Simulation summary

Q: What does LDA give for a (100) surface slab of intermetallic La$_{2}$AgSn$_{2}$ (about 8 Å thick (on the ordered crystal's own axes))?
A: The theoretical energy gap is 0.00 eV.

Q: What does r²SCAN+rVV10 give for the (100) surface of AgTaO3 (P4/mbm) (11.0 Å film)?
A: The theoretical energy gap is 2.65 eV.

Q: What does HSE give for AlBr$_{2}$Cl$_{4}$Ti (P$\bar{1}$, #2)?
A: The theoretical energy gap is 2.25 eV.

Q: What does BEEF-vdW give for CuLu$_{3}$MgRh$_{3}$Zn (Pm, #6)?
A: The theoretical energy gap is 0.00 eV.

Q: What does BEEF-vdW give for MnSn2 (I4/mcm)?
A: The theoretical energy gap is 0.00 eV.

Q: What does GGA-PBEsol give for the Fe$_{2}$La$_{2}$NP$_{2}$ (110) surface (C2/m, #12) (10.4 Å film)?
A: The theoretical energy gap is 0.00 eV.

Q: What does r²SCAN give for the (111) surface of Cs2ThI6 (Fm-3m) (20.6 Å film)?
A: The theoretical energy gap is 3.54 eV.

Task: estimate the HSE result for the (110) surface of Sc4CoCu3 (P4/mmm) (11.2 Å film).
Answer: theoretical energy gap 0.00 eV

Q: What does OFR2 give for the (0001) face of ruthenium (Ru) (R$\bar{3}$m, #166) (17.1 Å film)?
A: The theoretical energy gap is 0.00 eV.
Experimentally, bulk Ru (hexagonal, P63/mmc) has a band gap of 0 eV (a metal, no gap).

Task: estimate the HSE result for NaTbS$_{2}$ (sodium terbium sulfide) (R$\bar{3}$m, #166) (remark: doubtful: the k-points may have missed a band edge, or a crossing of bands).
Answer: theoretical energy gap 3.08 eV

Task: estimate the HSE12s result for Sr$_{2}$Ag$_{2}$Ge (strontium silver germanide) (C2/c, #15).
Answer: theoretical energy gap 0.00 eV

Task: estimate the GGA-PBEsol result for the (10-10) surface of Hf6Si2P (P-62m) (12.4 Å film).
Answer: theoretical energy gap 0.00 eV

Q: What does r²SCAN give for the (11$\bar{2}$0) face of lithium hexafluoroplumbate (Li$_{2}$PbF$_{6}$) (P$\bar{3}$1m, #162) (5.0 Å film)?
A: The theoretical energy gap is 3.29 eV.

Q: What does GGA-PBEsol give for intermetallic LuScNiGa (I4/mmm, #139)?
A: The theoretical energy gap is 0.00 eV.

Q: What does TM give for As$_{3}$O$_{24}$Sb$_{5}$Zn$_{12}$ (P1, #1)?
A: The theoretical energy gap is 3.24 eV.

Task: estimate the HSE result for the ordered Mg$_{0.5}$Zn$_{0.5}$S (100) surface (Pnma, #62) (9.4 Å film).
Answer: theoretical energy gap 3.36 eV

Task: estimate the vdW-DF-C09 result for the GeOSc (100) surface (P4/nmm, #129) (9.2 Å film).
Answer: theoretical energy gap 0.00 eV

Task: estimate the GGA-PBEsol result for the ordered Cd$_{0.25}$Zn$_{0.75}$Te (11$\bar{2}$0) surface (R3m, #160) (6.5 Å film).
Answer: theoretical energy gap 1.50 eV

Task: estimate the LDA result for the (10$\bar{1}$0) face of In$_{2}$AlAs$_{3}$ (indium aluminum arsenide) (P$\bar{3}$m1, #164) (13.6 Å film).
Answer: theoretical energy gap 0.00 eV

Task: estimate the rev-vdW-DF2+U result for SrAgCuGe$_{2}$ (strontium silver copper germanide) (F222, #22).
Answer: theoretical energy gap 0.00 eV

Task: estimate the HSE result for the intermetallic Rh$_{3}$NiAl$_{6}$ (11$\bar{2}$0) surface (P3m1, #156) (6.2 Å film).
Answer: theoretical energy gap 0.00 eV

Q: What does HSE give for the CsSe$_{3}$Te (001) surface (P2$_{1}$/c, #14) (6.5 Å film)?
A: The theoretical energy gap is 1.00 eV.

Task: estimate the r²SCAN+D3(BJ) result for ZrSn4S10 (C2/m).
Answer: theoretical energy gap 1.10 eV

Q: What does optB88-vdW give for intermetallic BaAg$_{2}$Sn$_{2}$ (Fmmm, #69)?
A: The theoretical energy gap is 0.00 eV.

Q: What does r²SCAN give for the intermetallic ZrAg$_{2}$In (110) surface (Fm$\bar{3}$m, #225) (4.7 Å film)?
A: The theoretical energy gap is 0.00 eV.

Q: What does PBEsol+DMFT give for the intermetallic PtNi$_{3}$ (010) surface (C2/m, #12) (5.2 Å film)?
A: The theoretical energy gap is 0.00 eV.

Q: What does HSE12s give for a (100) surface slab of Ta$_{2}$WB$_{2}$ (tantalum tungsten boride) (about 12 Å thick (on the ordered crystal's own axes), with Mo for the outermost Ta)?
A: The theoretical energy gap is 0.00 eV.

Q: What does r²SCAN give for a (001) surface slab of intermetallic TaPt$_{2}$ (about 10 Å thick, with Pd for the outermost Pt)?
A: The theoretical energy gap is 0.00 eV.

Task: estimate the rev-vdW-DF2 result for the (010) face of LaRuSi$_{2}$ (lanthanum ruthenium silicide) (P2$_{1}$/m, #11) (6.1 Å film).
Answer: theoretical energy gap 0.00 eV

Task: estimate the HSE result for the (010) surface of KHg2AlS4 (I222) (11.2 Å film).
Answer: theoretical energy gap 3.00 eV

Q: What does HSE give for the (010) surface of CeCoC2 (Cc) (7.8 Å film)?
A: The theoretical energy gap is 0.00 eV.

Q: What does vdW-DF3-opt2 give for Cu2O (Cmcm)?
A: The theoretical energy gap is 0.56 eV.
In the lab, Cu2O (Pn-3m) shows a band gap of 2.2 eV (direct).